reaction HI* + O* → OH* + I* on Si-terminated HfSi(210) (axes b < c < a)
functional: RPBE//rev-vdW-DF2
activation barrier from the separately adsorbed reactants: 0.36 eV

bimolecular surface step Co(tmeda)Cl2* + Si* → Co(tmeda)Cl* + SiCl* on Co(0001), tmeda: tetramethylethylenediamine
functional: r2SCAN+rVV10//rev-vdW-DF2
remark: the same calculation in rev-vdW-DF2 missed its lab check; a bond is so stretched that an adsorbate may be little more than its pieces; close to its periodic image, so may depend on the cell's size; only an estimate, as no saddle converged; further bonds break past the saddle
activation barrier from the separately adsorbed reactants: 0.67 eV

the reaction Ti(N(CH3)2)2Cl2* + H* → Ti(N(CH3)2)2Cl* + HCl* on Si/Ti-terminated C54-TiSi2(131) (axes a < b < c)
functional: r2SCAN+rVV10//rev-vdW-DF2
remark: the same calculation in rev-vdW-DF2 missed its lab check; a reactant or product has no intact minimum
activation barrier from the separately adsorbed reactants: 1.68 eV

the reaction MoCl4* + SiI3* → MoCl3* + SiClI3* on Si-terminated hexagonal MoSi2(10-11)
functional: RPBE//rev-vdW-DF2
remark: the surface itself rearranges; an adsorbate has partly split; a lower path, on which other bonds change too, may exist
activation barrier from the separately adsorbed reactants: 1.25 eV

reaction H2* + Cl* → HCl* + H* on Al-terminated Al3Ti(110) precovered with 11.4 Cl per nm², in-plane cell area 1.4 nm²
functional: rev-vdW-DF2
remark: this method missed its lab check on clean surfaces' barriers; the surface itself rearranges; an adsorbed state may be short-lived; the layer rearranges into a lower form than its reference; the layer has a lower arrangement that the search missed; the barrier may be far too high, as the path may not begin at the reactant's lowest pose; the layer rearranges into a higher form than its reference, and a lower one may exist; may include a further rebuilding of the surface; a lower path, on which other bonds change too, may exist; a lower path may have been missed
activation barrier from the separately adsorbed reactants: 2.57 eV

reaction ScCp2Cl* + SiCl3* → ScCp2* + SiCl4* on Sc/Si-terminated ScSi(010) (axes c < a < b)
functional: r2SCAN+rVV10//rev-vdW-DF2
remark: the same calculation in rev-vdW-DF2 missed its lab check; the path's real top is probably higher; only an estimate, as no saddle converged; a reactant or product has no intact minimum
activation barrier from the separately adsorbed reactants: 1.73 eV

the reaction Rh(hfac)* + H* → Rh* + Hhfac* on Rh(100), Hhfac: hexafluoroacetylacetone (enol), hfac: hexafluoroacetylacetonate
functional: r2SCAN+rVV10//rev-vdW-DF2
remark: the same calculation in rev-vdW-DF2 missed its lab check; a bond is so stretched that an adsorbate may be little more than its pieces
activation barrier from the separately adsorbed reactants: 1.31 eV

reaction CuI* + Al* → AlI* + Cu* on Al/Cu-terminated η2-CuAl(001) (axes b < c < a)
functional: rev-vdW-DF2
remark: this method missed its lab check
activation barrier from the separately adsorbed reactants: 0.61 eV

reaction Ru(C6H6)(chd)* + O* → Ru(C6H6)* + cyclo[CH(O)CH2CH2CHCHCH]* on Ru(10-11), chd: 1,3-cyclohexadiene
functional: rev-vdW-DF2
remark: this method missed its lab check; the path may rise further; only an estimate, as no saddle converged
activation barrier from the separately adsorbed reactants: 1.54 eV

reaction CHCHCHC* + O* → CCHCHC* + OH* on the Ir(100) surface
functional: RPBE//rev-vdW-DF2
activation barrier from the separately adsorbed reactants: 0.83 eV

the reaction HfCp2Cl2* + H* → HfCp2Cl* + HCl* on Hf/N-terminated HfN(100)
functional: RPBE//rev-vdW-DF2
remark: only an estimate, as no saddle converged; a reactant or product has no intact minimum
activation barrier from the separately adsorbed reactants: 2.53 eV

reaction Mo(CH2CHCH2)Cp(CO)2* + O* → Mo(CH2CCH2)Cp(CO)2* + OH* on Mo(321) precovered with 10.8 O per nm², in-plane cell area 1.67 nm²
functional: RPBE//rev-vdW-DF2
remark: an adsorbed state may be short-lived; it may split as it lands; the barrier may be far too high, as the path may not begin at the reactant's lowest pose
activation barrier from the separately adsorbed reactants: 4.79 eV

Co(tmeda)Cl2(ads) + SiI3(ads) → Co(tmeda)Cl(ads) + SiClI3(ads) on CoSi2(110) with mixed Co/Si termination, tmeda: tetramethylethylenediamine
functional: r2SCAN+rVV10//rev-vdW-DF2
remark: the same calculation in rev-vdW-DF2 missed its lab check; close to its periodic image, so may depend on the cell's size; only an estimate, as no saddle converged; the top lies below the separated reactants or products
activation barrier from the separately adsorbed reactants: 0.33 eV

reaction TiCp2(NH)* + H* → TiCp(NH)* + CpH* on N/Ti-terminated TiN(100)
functional: RPBE//rev-vdW-DF2
remark: only an estimate, as no saddle converged
activation barrier from the separately adsorbed reactants: 0.16 eV

reaction CH3NC(CH3)O* + O* → CH3C(O)NCH2* + OH* on the Cu(111) surface
functional: RPBE//rev-vdW-DF2
activation barrier from the separately adsorbed reactants: 1.11 eV

the reaction MoNI3* + H* → MoNI2* + HI* on Mo/N-terminated β-Mo2N(001)
functional: r2SCAN+rVV10//rev-vdW-DF2
remark: the same calculation in rev-vdW-DF2 missed its lab check; the program warned about an electronic state; the barrier may be far too high, as the path may not begin at the reactant's lowest pose; the path's real top is probably higher; probably too high; only an estimate, as no saddle converged
activation barrier from the separately adsorbed reactants: 2.40 eV

surface reaction Al(CH3)3F* + RuF4* ⟶ Al(CH3)2F* + Ru(CH3)F4* on the Al/Ru-terminated RuAl(110) slab
functional: rev-vdW-DF2
remark: this method missed its lab check; a bond is so stretched that an adsorbate may be little more than its pieces; the path may not begin at the reactant's pose; further bonds break past the saddle
activation barrier from the separately adsorbed reactants: 1.01 eV

the reaction H2* + I* → HI* + H* on Si-terminated Mo5Si3(110)
functional: optB88-vdW//rev-vdW-DF2
remark: the same calculation in rev-vdW-DF2 missed its lab check
activation barrier from the separately adsorbed reactants: 1.47 eV

reaction Ni(tmeda)Cl2* + Al(CH3)2* → Ni(tmeda)Cl* + Al(CH3)2Cl* on Ni(111), tmeda: tetramethylethylenediamine
functional: RPBE//rev-vdW-DF2
remark: the path may rise further; only an estimate, as no saddle converged
activation barrier from the separately adsorbed reactants: 0.02 eV

the reaction H2* + I* → HI* + H* on Si/Ti-terminated Ti5Si3(0001)
functional: RPBE//rev-vdW-DF2
remark: the program warned about an electronic state; the barrier may be too low, as DFT didn't follow the whole path
activation barrier from the separately adsorbed reactants: 2.65 eV

ZrF4* + SiH3* → ZrF3* + SiH3F* on the Si-terminated ZrSi2(021) surface, Miller indices referred to axes c < a < b
functional: r2SCAN+rVV10//rev-vdW-DF2
remark: the same calculation in rev-vdW-DF2 missed its lab check; the saddle is only one stage's, and another may be higher; DFT didn't follow the whole path
activation barrier from the separately adsorbed reactants: 1.38 eV

the reaction CCHCH2O* + O* → CCHCHO* + OH* on Pt(111)
functional: r2SCAN+rVV10//rev-vdW-DF2
remark: the same calculation in rev-vdW-DF2 missed its lab check
activation barrier from the separately adsorbed reactants: 1.39 eV

the reaction Ni(tmeda)Cl2* + H* → Ni(tmeda)Cl* + HCl* on Al/Ni-terminated NiAl(110) precovered with 11.0 H per nm², 1.64 nm² cell, tmeda: tetramethylethylenediamine
functional: optB88-vdW//rev-vdW-DF2
remark: the same calculation in rev-vdW-DF2 missed its lab check on clean surfaces' barriers
activation barrier from the separately adsorbed reactants: 1.33 eV

reaction H2* + Cl* → HCl* + H* on Al-terminated γ-TiAl(110) precovered with 11.0 Cl per nm², in-plane cell area 1.37 nm²
functional: RPBE//rev-vdW-DF2
remark: the surface itself rearranges; the layer rearranges into a lower form than its reference; the layer has a lower arrangement that the search missed; the barrier may be too high, as the path starts above the reactants' lowest state; may include a further rebuilding of the surface; the layer is metastable
activation barrier from the separately adsorbed reactants: 3.36 eV